{"compound": "Rh5IrPt2", "space_group": "I4/mmm", "system": "193Ir Mössbauer spectrum", "method": "DFT (r2SCAN)", "Mössbauer quadrupole splitting of iridium [mm/s]": -0.58, "EFG V_zz (Ir) [×10²¹ V/m²]": -3.75, "Ir quadrupolar asymmetry parameter η_Q": 0.00}
{"compound": "AuS3Br", "space_group": "#1", "system": "gold-197 Mössbauer spectra", "method": "r²SCAN+rVV10", "Mössbauer quadrupole splitting of gold [mm/s]": -4.48, "EFG V_zz (Au) [×10²¹ V/m²]": -41.9, "Au quadrupolar asymmetry parameter η_Q": 0.21}
{"compound": "Y4Mg3Au", "space_group": "#123", "system": "gold-197 Mössbauer spectra", "method": "DFT (r2SCAN)", "Mössbauer quadrupole splitting of gold [mm/s]": -1.40, "EFG V_zz (Au) [×10²¹ V/m²]": -13.2, "Au quadrupolar asymmetry parameter η_Q": 0.00}
{"compound": "BaIrGe", "space_group": "P213", "system": "193Ir Mössbauer spectrum", "method": "DFT (r2SCAN)", "Mössbauer quadrupole splitting of iridium [mm/s]": 3.99, "EFG V_zz (Ir) [×10²¹ V/m²]": 25.9, "Ir quadrupolar asymmetry parameter η_Q": 0.00}
{"compound": "KSr2IrH8", "space_group": "#164", "system": "iridium-193 Mössbauer spectra", "method": "DFT (r2SCAN)", "Mössbauer quadrupole splitting of iridium [mm/s]": -0.23, "EFG V_zz (Ir) [×10²¹ V/m²]": -1.52, "Ir quadrupolar asymmetry parameter η_Q": 0.00}
{"compound": "La3Ir2Ga3", "space_group": "C2/m", "system": "193Ir Mössbauer spectrum", "method": "DFT (r2SCAN)", "Mössbauer quadrupole splitting of iridium [mm/s]": 8.29, "EFG V_zz (Ir) [×10²¹ V/m²]": 51.9, "Ir quadrupolar asymmetry parameter η_Q": 0.46}
{"compound": "NiRhIr2", "space_group": "#12", "system": "iridium-193 Mössbauer spectra", "method": "DFT (r2SCAN)", "Mössbauer quadrupole splitting of iridium [mm/s]": 0.85, "EFG V_zz (Ir) [×10²¹ V/m²]": 5.53, "Ir quadrupolar asymmetry parameter η_Q": 0.00}
{"compound": "Pr6Fe13Au", "space_group": "#140", "system": "gold-197 Mössbauer spectra", "method": "DFT (r2SCAN)", "Mössbauer quadrupole splitting of gold [mm/s]": 2.55, "EFG V_zz (Au) [×10²¹ V/m²]": 24.0, "Au quadrupolar asymmetry parameter η_Q": 0.00}
{"compound": "Ca3Ir2Ge2", "space_group": "#57", "system": "iridium-193 Mössbauer spectra", "method": "DFT (r2SCAN)", "Mössbauer quadrupole splitting of iridium [mm/s]": 5.71, "EFG V_zz (Ir) [×10²¹ V/m²]": 32.7, "Ir quadrupolar asymmetry parameter η_Q": 0.92}
{"compound": "HfPtAu2", "space_group": "#59", "system": "gold-197 Mössbauer spectra", "method": "DFT (r2SCAN)", "Mössbauer quadrupole splitting of gold [mm/s]": -0.58, "EFG V_zz (Au) [×10²¹ V/m²]": -5.37, "Au quadrupolar asymmetry parameter η_Q": 0.27}
{"compound": "IrAsS4", "space_group": "#12", "system": "iridium-193 Mössbauer spectra", "method": "r²SCAN+rVV10", "Mössbauer quadrupole splitting of iridium [mm/s]": 1.55, "EFG V_zz (Ir) [×10²¹ V/m²]": 9.22, "Ir quadrupolar asymmetry parameter η_Q": 0.74}
{"compound": "BaAuGe2", "space_group": "#63", "system": "gold-197 Mössbauer spectra", "method": "DFT (r2SCAN)", "Mössbauer quadrupole splitting of gold [mm/s]": 4.75, "EFG V_zz (Au) [×10²¹ V/m²]": 42.8, "Au quadrupolar asymmetry parameter η_Q": 0.54}
{"compound": "Ca2PtAu", "space_group": "Amm2", "system": "197Au Mössbauer spectrum", "method": "DFT (r2SCAN)", "Mössbauer quadrupole splitting of gold [mm/s]": 1.94, "EFG V_zz (Au) [×10²¹ V/m²]": 16.8, "Au quadrupolar asymmetry parameter η_Q": 0.73}
{"compound": "Rb6AuI3Br2", "space_group": "#12", "system": "gold-197 Mössbauer spectra", "method": "r²SCAN+rVV10", "Mössbauer quadrupole splitting of gold [mm/s]": -0.19, "EFG V_zz (Au) [×10²¹ V/m²]": -1.77, "Au quadrupolar asymmetry parameter η_Q": 0.25}
{"compound": "Ba2AuSn2", "space_group": "#12", "system": "gold-197 Mössbauer spectra", "method": "DFT (r2SCAN)", "Mössbauer quadrupole splitting of gold [mm/s]": 4.23, "EFG V_zz (Au) [×10²¹ V/m²]": 39.6, "Au quadrupolar asymmetry parameter η_Q": 0.21}
{"compound": "Ba4IrAu", "space_group": "#140", "system": "iridium-193 Mössbauer spectra", "method": "DFT (r2SCAN)", "Mössbauer quadrupole splitting of iridium [mm/s]": -2.47, "EFG V_zz (Ir) [×10²¹ V/m²]": -14.8, "Ir quadrupolar asymmetry parameter η_Q": 0.73}